Computed values

| Formula | Space group | Case | Theory | Result |
|---|---|---|---|---|
| CsCrP₂S₇ | C2 | at 600 kelvin | DFT (r2SCAN) | median speed of heat-carrying phonons 1.4 km s⁻¹ |
| GeOSe | P21/c | at 300 K | r2SCAN+rVV10 | median speed of the phonons responsible for heat conduction along the hardest heat-flow direction 1.0 km s⁻¹; median τ of heat-carrying phonons along the direction of lowest κ 12 ps |
| alpha-BiB₃O₆ | - | at 300 kelvin | DFT (r2SCAN) | median speed of heat-carrying phonons 3.1 km s⁻¹ |
| AgP₂O₆ | Cmcm | at 300 kelvin | DFT (r2SCAN) | median group velocity of heat-carrying phonons along the direction of highest thermal conductivity 3.3 km s⁻¹; median heat-carrier lifetime in the most thermally conductive direction 1.3 ps |
| moganite-type AlPO4 | P2/c | at 300 K | DFT (r2SCAN) | median group velocity of heat-carrying phonons along the direction of highest thermal conductivity 2.7 km s⁻¹; median heat-carrier lifetime in the most thermally conductive direction 11 ps |
| Ca₆Co(CN₂)₂N₃ | P2₁2₁2 | at 300 kelvin | DFT (r2SCAN) | median speed of heat-carrying phonons 3.0 km s⁻¹ |
| NbP₄O₁₂ | C2/c | at 300 kelvin | DFT (r2SCAN) | median speed of the phonons responsible for heat conduction along the hardest heat-flow direction 1.9 km s⁻¹; median τ of heat-carrying phonons along the direction of lowest κ 5.3 ps |
| tetragonal YC₂ | I4/mmm | at 300 kelvin | DFT (r2SCAN) | median group velocity of heat-carrying phonons along the direction of highest thermal conductivity 5.1 km s⁻¹; median heat-carrier lifetime in the most thermally conductive direction 19 ps |